Simulation summary

unsupported 8-cation-layer ZrO2 (011) slab cleaved from the monoclinic P21/c phase, bare by r2SCAN+rVV10 (remark: not checked against measurements) -> mean nearest-neighbor cation–anion distance in cation layer 1 from the surface (two-face average) 2.078 angstrom, mean nearest-neighbor cation–anion distance in cation layer 2 from the surface (two-face average) 2.138 angstrom, mean nearest-neighbor cation–anion distance in cation layer 3 from the surface (two-face average) 2.141 angstrom, mean nearest-neighbor cation–anion distance in cation layer 4 from the surface (two-face average) 2.145 angstrom
Mo(110) surface reaction step MoOCl3(s) + AlH3(s) → AlH3Cl(s) + MoOCl2(s), with (s) denoting an adsorbed surface species by r2SCAN+rVV10//rev-vdW-DF2 (remark: this method puts whole depositions too far uphill; a bond is so stretched that an adsorbate may be little more than its pieces) -> ΔE of reaction with adsorbates at infinite separation 0.20 eV
amorphous Ga-Zn oxide (Ga:Zn = 2:1), Ga atom (bonded to 4 O at 1.83 to 1.90 Å) (the 3rd highest in coupling of 3 such), defect-free, quenched sample 1 by r2SCAN (remark: such values missed their lab check; a learned potential made the glass) -> nuclear quadrupole coupling constant C_Q of ⁷¹Ga -20.0 MHz, EFG asymmetry parameter η 0.48
zinc-blende AlP [F-43m], Be on Al's site by HSE06 (remark: may be too deep; not checked against measurements) -> (−/0) thermodynamic transition level above the valence band edge 0.20 eV, (−/0) thermodynamic transition level below the conduction band edge 2.08 eV
Cu–Pt pair (neutral atoms, isolated), lowest electronic state found by scalar-relativistic r2SCAN -> highest occupied orbital eigenvalue εH at 0.8 Å -5.32 eV, highest occupied orbital eigenvalue εH at 0.9 Å -5.15 eV, highest occupied orbital eigenvalue εH at 1 Å -4.93 eV, highest occupied orbital eigenvalue εH at 1.1 Å -4.73 eV, highest occupied orbital eigenvalue εH at 1.2 Å -4.60 eV, highest occupied orbital eigenvalue εH at 1.3 Å -4.55 eV
gas-phase dissociation TaCl4(NHtBu) → TaCl4 + NHtBu by ωB97M-V//ωB97X-D3(BJ) (remark: not checked against measurements) -> dissociation energy at 0 K 3.38 eV
CH3NCO* on Cu(111) by RPBE//rev-vdW-DF2 (remark: the same calculation in rev-vdW-DF2 missed its lab check) -> chemisorption or physisorption energy (negative if bound) 0.54 eV, formation energy (gas-phase reference states: CH4, NH3, H2O, H2) 4.45 eV
[Ga(OH)4]⁻ dissolved in water, tetrahedral, singlet by ωB97M-V/SMD//B3LYP-D4 with no outer waters -> intrinsic atomic orbital (IAO) charge of the Ga atom 1.33 e, mean IAO partial charge on the OH ligands -0.58 e, most positive IAO partial charge among the hydrogen atoms 0.385 e
bare (111)-oriented gold surface, ordered monolayer of the thiol C18H38S (R-SH → RS* + ½ H2, R = octadecyl), 4.58 molecules per nm², 1 per cell by rev-vdW-DF2 (remark: without the metal adatoms that real thiolates bind; without the herringbone reconstruction) -> n(gauche) for the tail bonds 0 per cell, average number of bonds between adsorbate and surface, Nb 2 per molecule, mean molecule–substrate sulfur–gold bond distance 2.49 angstrom
cubic gallium antimonide, Ga-site Cu (Cu_Ga), with the pure elements as reservoirs by r2SCAN+rVV10 with HSE06 band edges (remark: an unsure finite-size correction; not checked against measurements) -> midgap formation energy 1.10 eV, lowest-formation-energy charge state at midgap -2 e
HfO2(-111) (monoclinic, hydroxylated, terminal OH 2.3/nm², bridging OH 2.3/nm²), band of the O-H stretch of hydrogen-bonded OH bonded to two Hf (2 modes per cell) at the reacting site before the step O-H* + WF6 → O-WF5* + HF, 1.3 nm² cell by PBEsol (remark: such values missed their lab check in r2SCAN+rVV10) -> intensity-weighted centroid of the harmonic frequencies 2684 1/cm
*Mo(NH2)Br + *H → *Mo(NH2) + *HBr over Mo/N-terminated β-phase Mo2N(001) by rev-vdW-DF2 (remark: this method missed its lab check; the program warned about an electronic state; the saddle is only one stage's, and another may be higher; DFT didn't follow the whole path) -> transition-state energy relative to the separately adsorbed reactants 2.66 eV